{"formula": "a-InZnO (In:Zn = 1:5)", "case": "Zn atom (bonded to 4 O; 3.56 Å from the defect) at an O vacancy with one H 2.6 Å away (charge +1; as H on metal; the missing O was bonded to 1 In and 3 Zn; the metals nearest to the vacant site are Zn at 2.4 Å, Zn at 2.6 Å, Zn at 2.7 Å, In at 2.9 Å and Zn at 3.1 Å)", "xc": "LAK on r2SCAN geometries", "remark": "such values missed their lab check; a learned potential made the glass; includes a lasting rearrangement of the glass", "quadrupole coupling C_Q of ⁶⁷Zn [MHz]": 14.5}